Calculated properties

| crystal | space group | functional | result |
|---|---|---|---|
| LaNiPuO6 | P-31c, #163 | r2SCAN+U | hole mass (in the ab plane) 5.5 m_e |
| NiHfSnS3 | Cmcm, #63 | r2SCAN+rVV10 | hole mass (along c) 0.40 m_e; hole mass (along b) 0.53 m_e; hole mass (along a) 2.4 m_e |